Simulation summary

According to PET-MAD-S 1.6 (machine-learned potential), rhombohedral ZrYP₂ (R-3m, rhombohedral) has a formation energy per atom of -1.70 eV per atom.
At the PBEsol level, Au2AgIn (I4/mmm) shows a (ρλ)_avg over directions of 8.496 10⁻¹⁶ Ω m², a basal-plane ρλ of 8.506 10⁻¹⁶ Ω m², a c-axis resistivity–mean free path product of 8.477 10⁻¹⁶ Ω m², a Hill-averaged Poisson ratio of 0.420, an aggregate compressional wave velocity VP of 3.302 km/s and a transverse acoustic velocity vT in polycrystalline form of 1.228 km/s.
At the Stillinger-Weber (force field) level, CdHg4SSeTe3 (Cm) (remark: without LO-TO splitting) shows a highest Γ-point phonon frequency of 341 1/cm.
According to LC-ωPBE, rhombohedral VBiSrBaO₆ (R3, rhombohedral) (remark: without LO-TO splitting) has a highest Γ-point phonon frequency of 876 1/cm.